Computed values

Calculations on tetragonal Al₂MgRh₄Zn in P4/mmm, #123 with DFT-r2SCAN yield a states at the Fermi level of 0.26 per eV per atom.

With DFT-r2SCAN, we obtain for tetragonal Ni₂SbY₅ in I4/mcm, #140 a states at the Fermi level of 0.81 per eV per atom.

Calculations on Zr6PtSn2 in P-62m with DFT-r2SCAN yield a states at the Fermi level of 0.78 per eV per atom.

With DFT-r2SCAN, we obtain for cubic FeMnSnTi in F4̄3m, #216 a states at the Fermi level of 0.43 per eV per atom.

With DFT-r2SCAN, we obtain for orthorhombic AgAu₅Ga₂ in Immm, #71 a states at the Fermi level of 0.31 per eV per atom.

With DFT-r2SCAN, we obtain for orthorhombic Au₂Eu in Imma, #74 a states at the Fermi level of 0.42 per eV per atom.

Calculations on monoclinic Ag₆Al₅ in Cm, #8 with DFT-r2SCAN yield a states at the Fermi level of 0.32 per eV per atom.

With DFT-r2SCAN, we obtain for monoclinic AgBa₂Tl₃ in Cm, #8 a states at the Fermi level of 0.60 per eV per atom.

Calculations on monoclinic C₃SiV₆ in P2₁/m, #11 with DFT-r2SCAN yield a states at the Fermi level of 0.54 per eV per atom.

With DFT-r2SCAN, we obtain for D019 lanthanum trialuminide a states at the Fermi level of 0.34 per eV per atom.

Calculations on monoclinic RhSi₂Sr in P2₁/m, #11 with DFT-r2SCAN yield a states at the Fermi level of 0.35 per eV per atom.

With DFT-r2SCAN, we obtain for Sr3Au4Zn4 in Immm a states at the Fermi level of 0.49 per eV per atom.

With DFT-r2SCAN, we obtain for ScMo2Al in P4mm a states at the Fermi level of 0.35 per eV per atom.

Calculations on monoclinic Al₄Ga₂Sr₃ in C2/m, #12 with DFT-r2SCAN yield a states at the Fermi level of 0.34 per eV per atom.

With DFT-r2SCAN, we obtain for tetragonal C₄Sc₃ in P4/mnc, #128 a states at the Fermi level of 0.19 per eV per atom.

Calculations on tetragonal ordered Hf₀.₂Zr₀.₈C in I4/mmm, #139 with DFT-r2SCAN yield a states at the Fermi level of 0.12 per eV per atom.

Calculations on Yb2CoOsO6 in P-1 with r2SCAN+U yield a states at the Fermi level of 0.96 per eV per atom.

Calculations on rhombohedral Cr₃RhTe₈ in R3̄m, #166 with r2SCAN+rVV10 yield a states at the Fermi level of 0.44 per eV per atom.

Calculations on Pd8Bi4Se in Pmm2 with DFT-r2SCAN yield a states at the Fermi level of 0.64 per eV per atom.

With DFT-r2SCAN, we obtain for rhombohedral ordered Zr₀.₇₅Ti₀.₂₅Co₂ in R3m, #160 a states at the Fermi level of 0.61 per eV per atom.

Calculations on CrGeTe6 in C2/m with r2SCAN+rVV10 yield a states at the Fermi level of 0.32 per eV per atom.

Calculations on tetragonal CuGeTa₄ in P4/mcc, #124 with DFT-r2SCAN yield a states at the Fermi level of 0.79 per eV per atom.

With DFT-r2SCAN, we obtain for hexagonal AlAuSc in P6̄2c, #190 a states at the Fermi level of 0.40 per eV per atom.

With DFT-r2SCAN, we obtain for monoclinic MgS₄Zr₂ in P2/m, #10 a states at the Fermi level of 0.36 per eV per atom.